Simulation summary

hexagonal boron nitride, -1% uniaxial deformation along [1-100] by LDA -> energy relative to the unstrained cell 2.531 meV/atom, uniaxial stress, positive in tension -8.859 GPa
gadolinium copper oxide in I4/mmm, No. 139, -3% (001) biaxial strain by MACE-MPA-0 (machine-learned potential) -> energy relative to the unstrained cell 29.24 meV/atom, mean in-plane stress, positive in tension -12.50 GPa
2H-tungsten(IV) selenide, +2% (0001) biaxial strain by PBE+D3(BJ) -> energy relative to the unstrained cell 10.75 meV/atom, mean in-plane stress, positive in tension 4.359 GPa
ordered NbW₀.₅Mo₀.₅S₄ in Cm, No. 8, -3.6% (100) biaxial strain by PBE+D3(BJ) -> energy relative to the unstrained cell 40.99 meV/atom, mean in-plane stress, positive in tension -10.65 GPa
Pd₈PI in P-4, No. 81, -1% uniaxial deformation along [110] by PET-MAD-S 1.6 (machine-learned potential) -> energy relative to the unstrained cell 0.611 meV/atom, uniaxial stress, positive in tension -1.179 GPa
MoW₂S₆ in Cm, No. 8, -1.2% (001) biaxial strain by CHGNet 0.3.0+D3(BJ) (machine-learned potential) -> energy relative to the unstrained cell 1.676 meV/atom, mean in-plane stress, positive in tension -1.265 GPa
magnesium diiodide in R-3m, No. 166, ε_biax = -2.4% in the (0001) plane, all other strains zero by vdW-DF -> energy relative to the unstrained cell 8.553 meV/atom, mean in-plane stress, positive in tension -1.638 GPa
AlCl3 in C2/m, -2.25% biaxial strain in the (001) plane by PET-MAD-S 1.6+D3(BJ) (machine-learned potential) -> energy relative to the unstrained cell 7.921 meV/atom, mean in-plane stress, positive in tension -2.682 GPa
ordered CdS₀.₅Se₀.₅ in P3m1, No. 156, -0.5% (0001) biaxial strain by Stillinger-Weber (force field) -> energy relative to the unstrained cell 0.515 meV/atom, mean in-plane stress, positive in tension -0.635 GPa
ordered Sn₀.₂Si₀.₈C in P3m1, No. 156, ε_biax = +1.5% in the (0001) plane, all other strains zero by MACE-MPA-0 (machine-learned potential) -> energy relative to the unstrained cell 7.500 meV/atom, mean in-plane stress, positive in tension 6.613 GPa
Cd₆SSe₂Te₃ in Cm, No. 8, -1.5% (001) biaxial strain by PET-OMAD-S (machine-learned potential) -> energy relative to the unstrained cell 2.418 meV/atom, mean in-plane stress, positive in tension -0.856 GPa
ordered Ti₀.₅Zr₀.₅S₂ in P-3m1, No. 164, -1.2% (0001) biaxial strain by CHGNet 0.3.0+D3(BJ) (machine-learned potential) -> energy relative to the unstrained cell 1.456 meV/atom, mean in-plane stress, positive in tension -1.058 GPa
cubic double perovskite barium yttrium niobate, +1.8% shear deformation between [110] and [001] by PBE -> energy relative to the unstrained cell 1.028 meV/atom, shear stress 1.217 GPa
ordered In₀.₅Ga₀.₅N in Cm, No. 8, -1% uniaxial deformation along [001] by PBEsol -> energy relative to the unstrained cell 0.782 meV/atom, uniaxial stress, positive in tension -1.787 GPa
Al3AsSb2 in P-4m2, +0.75% uniaxial strain along [001] by PET-OMat-S (machine-learned potential) -> energy relative to the unstrained cell 0.272 meV/atom, uniaxial stress, positive in tension 0.427 GPa
IrTaS₄ in Pmn2₁, No. 31, +1.6% (001) biaxial strain by PBE+D3(BJ) -> energy relative to the unstrained cell 6.153 meV/atom, mean in-plane stress, positive in tension 3.341 GPa
zincite (zinc monoxide), +1% uniaxial deformation along [0001], cell otherwise fixed by Tersoff (force field) -> energy relative to the unstrained cell 0.803 meV/atom, uniaxial stress, positive in tension 2.177 GPa
Pt₂Fe₅Ru in Cmmm, No. 65, +0.75% shear deformation between [100] and [010] by MACE-MPA-0 (machine-learned potential) -> energy relative to the unstrained cell 0.267 meV/atom, shear stress 0.858 GPa
ordered W₀.₂₅Mo₀.₇₅S₂ in Cm, No. 8, -1% uniaxial deformation along [010] by PET-OMAD-S+D3(BJ) (machine-learned potential) -> energy relative to the unstrained cell 1.204 meV/atom, uniaxial stress, positive in tension -2.368 GPa
Sn₇Si₅ in P3m1, No. 156, +1.2% uniaxial deformation along [11-20] by SevenNet-l3i5 (machine-learned potential) -> energy relative to the unstrained cell 0.571 meV/atom, uniaxial stress, positive in tension 0.529 GPa
ZrHf₂Se₄Te₂ in C2/m, No. 12, +4.5% (100) biaxial strain by PBE+D3(BJ) -> energy relative to the unstrained cell 21.16 meV/atom, mean in-plane stress, positive in tension 2.717 GPa
Zr₄CN₃ in R-3m, No. 166, +1.5% (10-10) biaxial strain by PET-OMAD-S (machine-learned potential) -> energy relative to the unstrained cell 7.145 meV/atom, mean in-plane stress, positive in tension 6.304 GPa
Sb2SeTe2, sheet, +2.4% biaxial strain in its plane by PET-MAD-S 1.6 (machine-learned potential) -> energy relative to the unstrained cell 7.818 meV/atom, mean in-plane stress, positive in tension 1.607 N/m
Y2O2Se in P-3m1, +2% uniaxial strain along [0001] by SevenNet-l3i5 (machine-learned potential) -> energy relative to the unstrained cell 2.986 meV/atom, uniaxial stress, positive in tension 2.705 GPa